According to r2SCAN, Lu(SeO3)F (space group P-1) (no spin) has a volume of 15.5 Å³ per atom.
At the r2SCAN level, BaSiN2 (space group Cmce, No. 64) shows a bulk modulus of 103 GPa.
According to PBEsol, Y2Si(021) surface (space group Cmcm, No. 63) has a work function of 2.87 eV.
According to r²SCAN+rVV10, In2GeSe (space group R-3m, No. 166) has a volume of 28.5 Å³ per atom.
In the lab, TaRu (P4/mmm) shows a Young's modulus of 250 GPa (L1_0). At the r2SCAN level, TaRu (space group P4/mmm) shows a shear modulus of 81 GPa and a Young's modulus of 220 GPa.
At the r2SCAN level, Cu12Ga3Ge (space group Pmm2, No. 25) shows a bulk modulus of 148 GPa.
At the r2SCAN level, Mg2Si2As3P (space group C2, No. 5) shows a density of 3.29 g/cm³, an energy above competing phases of 2 meV/atom and a cohesive energy of 3.54 eV/atom.
At the r2SCAN level, Ti2Be2Ga(201) surface (space group P4/mbm, No. 127) shows a work function of 4.26 eV.